DFT results

Formula  Space group  Case  Theory  Result
PtTaNbTe6  Cm  -  mBEEF  electronic DOS in a window of about ±0.2 eV centered on the Fermi energy 0.233 states/eV per atom
ordered In₀.₂₅Al₀.₇₅P₀.₅Sb₀.₂₅As₀.₂₅  Cm  biaxially strained by +1% in the (100) plane  r²SCAN  m_e* 0.17 m_e